Simulation summary

compound	space group	case	theory	remark	result
orthorhombic Pd3V2	Cmcm, No. 63	-	r2SCAN	-	density of states within about 0.2 eV of the Fermi energy 1.242 states/eV per atom
tetragonal Cr2W3	P4/mmm, No. 123	(110) slab, 4.3-Å-thick slab	PBEsol	-	density of states within about 0.2 eV of the Fermi energy 1.081 states/eV per atom
HfZrNb2Si2	I4mm	(100) surface, 7.6 Å film	r2SCAN+SOC	-	density of states within about 0.2 eV of the Fermi energy 1.072 states/eV per atom
fluorite-type PtSn2	-	-	r2SCAN+SOC	-	density of states within about 0.2 eV of the Fermi energy 0.314 states/eV per atom; Fermi velocity averaged over the Fermi surface 8.591 10⁵ m/s
hexagonal InPd2Ti	P6_3/mmc, No. 194	(10-10) slab, 3.8-Å-thick slab	optPBE-vdW	-	density of states within about 0.2 eV of the Fermi energy 1.412 states/eV per atom
orthorhombic F3FeNa	Pnma, No. 62	(001) slab, 8.1-Å-thick slab	PBEsol	-	density of states within about 0.2 eV of the Fermi energy 0.636 states/eV per atom; spin polarization near E_F -100 %; highest spin magnetic moment among all atomic sites 3.512 μB
orthorhombic GaIrLaY	Amm2, No. 38	(010) slab, 4.2-Å-thick slab	BEEF-vdW	-	density of states within about 0.2 eV of the Fermi energy 1.020 states/eV per atom
tetragonal AuMg6Zn	I4/mmm, No. 139	(100) slab, 9.1-Å-thick slab	vdW-DF-C09	-	density of states within about 0.2 eV of the Fermi energy 0.346 states/eV per atom
rhombohedral Fe2MnNi2	R-3m, No. 166	(0001) slab, 8.0-Å-thick slab	r2SCAN	-	density of states within about 0.2 eV of the Fermi energy 0.953 states/eV per atom; spin polarization near E_F -62.89 %; highest spin magnetic moment among all atomic sites 3.773 μB
BiRu2Sc	-	slab model of the (110) surface, thickness: approx. 9 Å	WC	doubtful	density of states within about 0.2 eV of the Fermi energy 0.740 states/eV per atom
tetragonal AgCu9	P4/mmm, No. 123	(110) slab, 5.5-Å-thick slab	PBEsol	doubtful	density of states within about 0.2 eV of the Fermi energy 0.310 states/eV per atom
trigonal PdRh2	P-3m1, No. 164	(0001) slab, 19.8-Å-thick slab	r2SCAN+SOC	-	density of states within about 0.2 eV of the Fermi energy 1.726 states/eV per atom
YNi4As2	P42/mnm	(001) surface, 3.7 Å film	LDA	-	density of states within about 0.2 eV of the Fermi energy 0.873 states/eV per atom
Ca3CuN2O	P4/mmm	-	BEEF-vdW	-	density of states within about 0.2 eV of the Fermi energy 0.542 states/eV per atom
tetragonal PtRu2Ti3	P4/mmm, No. 123	(110) slab, 8.8-Å-thick slab	r2SCAN+SOC	-	density of states within about 0.2 eV of the Fermi energy 0.585 states/eV per atom
rhombohedral Ag3In3Mg	R-3, No. 148	(10-11) slab, 12.7-Å-thick slab	PBEsol	-	density of states within about 0.2 eV of the Fermi energy 0.378 states/eV per atom
Mg5La2Y	I4/mmm	-	MS-PBEl	-	density of states within about 0.2 eV of the Fermi energy 0.885 states/eV per atom
orthorhombic MoTi	Pmmn, No. 59	(100) slab, 6.6-Å-thick slab	PBEsol	-	density of states within about 0.2 eV of the Fermi energy 1.475 states/eV per atom
monoclinic CoScSi2Ti	C2/m, No. 12	-	HSE06	-	density of states within about 0.2 eV of the Fermi energy 0.287 states/eV per atom
tetragonal Ti2W	I4/mmm, No. 139	(110) slab, 9.0-Å-thick slab	optB88-vdW	-	density of states within about 0.2 eV of the Fermi energy 1.556 states/eV per atom
rhombohedral Cu	R-3m, No. 166	(0001) slab, 12.4-Å-thick slab	HSEsol	-	density of states within about 0.2 eV of the Fermi energy 0.249 states/eV per atom
rhombohedral AgPt2Sc4Zn	R-3m, No. 166	-	HISS	-	density of states within about 0.2 eV of the Fermi energy 0.430 states/eV per atom
Sr2Mn3As2O2	I4/mmm	(100) surface, 5.8 Å film	PBEsol	-	density of states within about 0.2 eV of the Fermi energy 0.541 states/eV per atom; spin polarization near E_F -44.68 %; highest spin magnetic moment among all atomic sites 3.636 μB
MoCoP	Pnma	(100) surface, 11.5 Å film	TASK	-	density of states within about 0.2 eV of the Fermi energy 0.771 states/eV per atom